Computed values

ωB97M-V//ωB97X-D3(BJ) gives gaseous CrOI2 (name: diiodooxochromium) (remark: not checked against measurements) an adiabatic electron affinity of 3.38 eV.
ωB97M-V//ωB97X-D3(BJ) predicts that gaseous InF2(PMe3) (name: difluoro(trimethylphosphine)indium) (remark: not checked against measurements) has an adiabatic electron affinity of 2.38 eV.
CCSD(T)//ωB97X-D3(BJ) predicts that gaseous SOF (name: fluorooxosulfur) has an adiabatic electron affinity of 1.35 eV.
ωB97M-V//ωB97X-D3(BJ) predicts that gaseous WOF3(NHMe2) (name: (dimethylamine)trifluorooxotungsten) (remark: not checked against measurements; a ground state's spin is unsure) has an adiabatic electron affinity of 0.78 eV.
B2GP-PLYP-D3(BJ)//ωB97X-D3(BJ) gives gaseous AcOnBu (name: butyl acetate) (remark: not checked against measurements; the ion is at best metastable) an adiabatic electron affinity (the anion is in loosely held pieces) of -0.18 eV.
ωB97M-V//ωB97X-D3(BJ) predicts that gaseous (CH3)3COCO (remark: not checked against measurements) has an adiabatic electron affinity of 1.32 eV.
ωB97M-V//ωB97X-D3(BJ) predicts that gaseous Mo(NtBu)Br2 (name: dibromo(tert-butylimido)molybdenum) (remark: not checked against measurements; a ground state's spin is unsure) has an adiabatic electron affinity of 1.70 eV and an anion vertical detachment energy of 2.35 eV.
ωB97M-V//ωB97X-D3(BJ) gives gaseous SnMe2(CH2SiMe3) (name: dimethyl(trimethylsilylmethyl)tin) (remark: not checked against measurements) an adiabatic electron affinity of 1.76 eV.
ωB97M-V//ωB97X-D3(BJ) gives gaseous Sc(NCO)2 (name: bis(isocyanato)scandium) (remark: not checked against measurements) an adiabatic electron affinity of 1.65 eV.
B2GP-PLYP-D3(BJ)//ωB97X-D3(BJ) predicts that gaseous Hf(NMe2)2 (name: bis(dimethylamido)hafnium) (remark: not checked against measurements; more diffuse functions might bind the anion more; the ion is at best metastable) has an adiabatic electron affinity of -0.06 eV and an anion vertical detachment energy of 0.07 eV.
PBE0-D3(BJ)//ωB97X-D3(BJ) gives gaseous NiPr (name: isopropylnitrene) (remark: this method's mean absolute error is over its lab check's limit) an adiabatic electron affinity of 0.23 eV.
r2SCAN-D4//ωB97X-D3(BJ) gives gaseous H2SO4 (name: sulfuric acid) (remark: not checked against measurements) an adiabatic electron affinity (the anion is in loosely held pieces) of 1.97 eV and an anion vertical detachment energy (the anion is in loosely held pieces) of 3.99 eV.
B2GP-PLYP-D3(BJ)//ωB97X-D3(BJ) gives gaseous AlCl3(PMe3) (name: trichloro(trimethylphosphine)aluminium) (remark: not checked against measurements; the ion is at best metastable; a dipole-bound anion wouldn't show in this basis) an adiabatic electron affinity (the anion is in loosely held pieces) of -0.06 eV.
ωB97M-V//ωB97X-D3(BJ) predicts that gaseous RhH(OAc) (name: (acetato)hydridorhodium) (remark: not checked against measurements) has an adiabatic electron affinity of 1.75 eV.
r2SCAN-D4//ωB97X-D3(BJ) gives gaseous 1,3,5-C6H3F3 (name: 1,3,5-trifluorobenzene) (remark: this method's mean absolute error is over its lab check's limit; the ion is at best metastable) an adiabatic electron affinity of -0.44 eV.
r2SCAN-D4//ωB97X-D3(BJ) predicts that gaseous SnMe3(OCH2CF3) (name: trimethyl(2,2,2-trifluoroethoxo)tin) (remark: not checked against measurements; the ion is at best metastable; a dipole-bound anion wouldn't show in this basis) has an adiabatic electron affinity of 0.18 eV.
CCSD(T)//ωB97X-D3(BJ) gives gaseous SF6 (name: sulfur hexafluoride) an adiabatic electron affinity of 1.05 eV.
ωB97M-V//ωB97X-D3(BJ) predicts that gaseous FeCl2(CO)4 (name: tetracarbonyldichloroiron) (remark: not checked against measurements; far from the other functionals) has an adiabatic electron affinity of 2.04 eV.
B2GP-PLYP-D3(BJ)//ωB97X-D3(BJ) predicts that gaseous SeO2Cl2 (name: dichlorodioxoselenium) has an adiabatic electron affinity of 3.63 eV.
r2SCAN-D4//ωB97X-D3(BJ) predicts that gaseous ZnMe(CH2Ph) (name: (benzyl)(methyl)zinc) (remark: not checked against measurements; the ion is at best metastable) has an adiabatic electron affinity of -0.02 eV and an anion vertical detachment energy of 0.66 eV.
B2GP-PLYP-D3(BJ)//ωB97X-D3(BJ) gives gaseous CuCp(C2Me2) (name: (2-butyne)(cyclopentadienyl)copper) (remark: not checked against measurements; the ion is at best metastable; a dipole-bound anion wouldn't show in this basis) an adiabatic electron affinity of -0.12 eV.
PBE0-D3(BJ)//ωB97X-D3(BJ) predicts that gaseous SiMe(NC4H8) (name: methyl(pyrrolidino)silicon) (remark: not checked against measurements; more diffuse functions might bind the anion more; the ion is at best metastable) has an adiabatic electron affinity of -0.02 eV and an anion vertical detachment energy of 0.29 eV.
ωB97M-V//ωB97X-D3(BJ) predicts that gaseous Ti(CH2SiMe3)Cl2 (name: dichloro(trimethylsilylmethyl)titanium) (remark: not checked against measurements) has an adiabatic electron affinity of 1.77 eV.
ωB97M-V//ωB97X-D3(BJ) predicts that gaseous HSO2 (name: hydridodioxosulfur) has an adiabatic electron affinity of 2.57 eV.
ωB97M-V//ωB97X-D3(BJ) gives gaseous Co(CO)(OH2) (name: aqua(carbonyl)cobalt) (remark: not checked against measurements; a ground state's spin is unsure; spin-contaminated) an adiabatic electron affinity of 0.19 eV.
CCSD(T)//ωB97X-D3(BJ) predicts that gaseous ZrCl2I (name: dichloroiodozirconium) (remark: not checked against measurements; a ground state's spin is unsure) has an adiabatic electron affinity of 1.52 eV.
ωB97M-V//ωB97X-D3(BJ) predicts that gaseous CF3C(CF2)CH2 (remark: not checked against measurements) has an adiabatic electron affinity of 1.21 eV.
r2SCAN-D4//ωB97X-D3(BJ) gives gaseous Al(EtCp)Me2 (name: (ethylcyclopentadienyl)dimethylaluminium) (remark: not checked against measurements; the ion is at best metastable) an adiabatic electron affinity (the anion is rearranged) of 0.12 eV and an anion vertical detachment energy (the anion is rearranged) of 1.21 eV.
B2GP-PLYP-D3(BJ)//ωB97X-D3(BJ) predicts that gaseous Ti(NMe2)3 (name: tris(dimethylamido)titanium) (remark: not checked against measurements; a ground state's spin is unsure) has an adiabatic electron affinity of -0.04 eV and an anion vertical detachment energy of 0.47 eV.
r2SCAN-D4//ωB97X-D3(BJ) gives gaseous GaH2(NiPr2) (name: (diisopropylamido)dihydridogallium) (remark: not checked against measurements; the ion is at best metastable) an adiabatic electron affinity of 0.12 eV and an anion vertical detachment energy of 0.80 eV.
ωB97M-V//ωB97X-D3(BJ) predicts that gaseous HNCO (name: isocyanic acid) (remark: the ion is at best metastable) has an adiabatic electron affinity of -0.52 eV.
ωB97M-V//ωB97X-D3(BJ) gives gaseous AlMe2(NHtBu) (name: (tert-butylamido)dimethylaluminium) (remark: not checked against measurements; the ion is at best metastable) an adiabatic electron affinity of -0.35 eV and an anion vertical detachment energy of 0.35 eV.